{"formula": "filled skutterudite ThPt4Ge12", "xc": "SCAN+rVV10", "density of electronic states g(E) within roughly 0.4 eV on either side of the Fermi level [states/eV per atom]": 0.438}
{"formula": "S1 Se7 Sn3 Zr1", "sg": "P1", "xc": "evGW0@r2SCAN", "computed widest band gap in the vicinity of the Fermi level [eV]": 0.503, "computed E_gap (HOMO-LUMO) [eV]": 0.503}
{"formula": "Tl2Au4S3", "sg": "Pmmn", "case": "neutral S-on-Au antisite (site 1 of 2), 36-atom cell, from the pure elements", "xc": "GGA-PBEsol", "formation enthalpy [eV]": 1.16}
{"formula": "RbNa2H3 (rubidium sodium hydride)", "sg": "Immm", "xc": "HSE", "V/N [Å3/atom]": 18.5}
{"formula": "C1 N5 Nb2 Ti4", "sg": "C2/m", "xc": "HSEsol", "computed electronic band gap [eV]": 0.00}
{"formula": "MgPd2Ga", "sg": "Fm-3m", "case": "Al substituting for Mg, 1 in 8", "xc": "r²SCAN", "energy of substitution [eV]": -0.17}
{"formula": "ZrWMo2S8 (zirconium tungsten molybdenum sulfide)", "sg": "P3m1", "xc": "mBEEF", "density of electronic states g(E) within roughly 0.4 eV on either side of the Fermi level [states/eV per atom]": 0.132}
{"formula": "Sc-Zn-Al compound Sc5Zn4Al", "sg": "P4/mmm", "xc": "r²SCAN", "density of electronic states g(E) within roughly 0.2 eV on either side of the Fermi level [states/eV per atom]": 0.703}
{"formula": "Ca2MgAg3", "sg": "P-3m1", "case": "(10-10) surface, 13.0 Å film", "xc": "HSEsol", "remark": "doubtful: it includes the strain energy of another functional's geometry", "γ_surf [J/m^2]": 0.79}
{"formula": "C1 K1 N1", "sg": "Cc", "case": "(010) face, 8.7 Å thin film", "xc": "LDA", "VBM depth below vacuum [eV]": 6.24}
{"formula": "ordered Cu2ZnSiTe0.5Se3.5", "sg": "P1", "xc": "r²SCAN", "conduction-band effective mass [m0]": 0.12}
{"formula": "Ba2CaUO6 (barium calcium uranium oxide)", "sg": "P2_1/c", "case": "neutral U vacancy (V_U), 40-atom supercell", "xc": "HLE16", "total spin moment ms of the cell [Bohr magnetons]": 5.995, "maximum site-projected spin moment [Bohr magnetons]": 0.979}
{"formula": "Zr-Cu-Ga compound ZrCuGa", "sg": "Pnma", "case": "(010) face, 6.2 Å thin film", "xc": "r²SCAN", "γ_surf [J/m^2]": 1.96}
{"formula": "AuSn2", "sg": "C2/c", "experiment": "AuSn2 (ε, Pbca): formation enthalpy -42.43 kJ/mol, or -0.1466 eV/atom (273 K)", "xc": "r2SCAN+SOC", "remark": "doubtful: it includes the strain energy of another functional's geometry", "formation energy [eV/atom]": -0.01}
{"formula": "Mg-Pt-Cu-In compound MgPtCuIn", "sg": "F-43m", "case": "(110) face, 6.7 Å thin film", "xc": "HSEsol", "WF [eV]": 4.38}
{"formula": "K6Fe2O5 (potassium iron oxide)", "sg": "Cm", "case": "neutral K vacancy (V_K) (4-fold site), 26-atom supercell", "xc": "B1WC", "computed widest band gap in the vicinity of the Fermi level [eV]": 1.522, "computed E_gap (HOMO-LUMO) [eV]": 1.522, "total spin moment ms of the cell [Bohr magnetons]": 1, "maximum site-projected spin moment [Bohr magnetons]": 3.496}
{"formula": "Pt6Cu5As (platinum copper arsenide)", "sg": "Immm", "case": "(001) face, 11.8 Å thin film", "xc": "HSE", "remark": "doubtful: it includes the strain energy of another functional's geometry", "γ_surf [J/m^2]": 1.89}
{"formula": "Na2SO3", "sg": "P-3", "experiment": "a = 5.459, c = 6.165 Å", "xc": "HSE", "a-axis length [Å]": 5.472, "unit cell dimension c [Å]": 6.150}
{"formula": "Ba2Ni3PdP8", "sg": "P-4m2", "xc": "OFR2", "remark": "doubtful: it includes the strain energy of another functional's geometry", "formation energy referenced to the I4/mmm phases of BaPd2P4 and BaNi2P4 [meV/atom]": 6.364}
{"formula": "Mg2Zn4S5Te", "sg": "P3", "case": "neutral Zn vacancy (next to 4 S), 36-atom cell, from the pure elements", "xc": "HSE", "remark": "doubtful: it includes the strain energy of another functional's geometry", "formation enthalpy [eV]": 5.48}
{"formula": "ordered In0.25Ga0.75As0.5Sb0.5", "sg": "C2", "case": "Cd incorporated on the Ga sublattice (Cd_Ga) (site 2 of 2), site fraction 1/12", "xc": "r2SCAN+SOC", "remark": "doubtful: it includes the strain energy of another functional's geometry", "energy of substitution [eV]": 0.72}
{"formula": "Nb-Ni compound Nb3Ni2", "sg": "I4/mmm", "case": "(110) face, 4.5 Å thin film", "xc": "GGA-PBEsol", "WF [eV]": 4.53}
{"formula": "Rh-In compound Rh3In4", "sg": "R-3m", "xc": "r²SCAN", "density of electronic states g(E) within roughly 0.2 eV on either side of the Fermi level [states/eV per atom]": 0.477}
{"formula": "Ge5Si2C", "sg": "Cm", "case": "neutral C vacancy, 32-atom cell", "xc": "r²SCAN", "density of electronic states g(E) within roughly 0.4 eV on either side of the Fermi level [states/eV per atom]": 0.149}
{"formula": "TaNi3", "sg": "P63/mmc", "case": "neutral Ta vacancy, 24-atom cell", "xc": "LDA", "density of electronic states g(E) within roughly 0.4 eV on either side of the Fermi level [states/eV per atom]": 0.494}
{"formula": "Ti-Ta-Al compound Ti4TaAl5", "sg": "P2/m", "case": "(110) face, 10.3 Å thin film", "xc": "r2SCAN+SOC", "γ_surf [J/m^2]": 2.22}
{"formula": "Sn3Pt2S10 (tin platinum sulfide)", "sg": "C2/m", "case": "2D form, 2L", "xc": "mBEEF", "E_vac − E_CBM [eV]": 4.92}
{"formula": "Mn-Pt compound Mn3Pt", "sg": "Pm-3m", "case": "(111) face, 6.2 Å thin film", "xc": "r²SCAN", "remark": "doubtful", "net spin moment [μ_B/atom]": 2.89}
{"formula": "B20 PdAl", "case": "vanadium incorporated on the Pd sublattice, 3.12% V doping", "xc": "MS0", "remark": "doubtful", "density of electronic states g(E) within roughly 0.4 eV on either side of the Fermi level [states/eV per atom]": 0.235}
{"formula": "HfAuAl", "sg": "P31m", "case": "neutral Hf vacancy, 27-atom cell", "xc": "r²SCAN", "average displacement of first-nearest-neighbor atoms away from the defect site [Å]": -0.019, "greatest distance moved by any host atom [Å]": 0.087}
{"formula": "GaAl2N3 (gallium aluminum nitride)", "case": "(010) thin film, t_film ≈ 14 Å, surface ∥ parent {110}_cubic, outermost Al → In", "xc": "vdW-DF3-opt1", "E_vac − E_CBM [eV]": 4.11}
{"formula": "MgScCuZn", "sg": "F-43m", "case": "neutral Zn-on-Sc antisite, 32-atom cell, from the pure elements", "xc": "SOGGA", "remark": "doubtful: it includes the strain energy of another functional's geometry", "formation enthalpy [eV]": 1.62}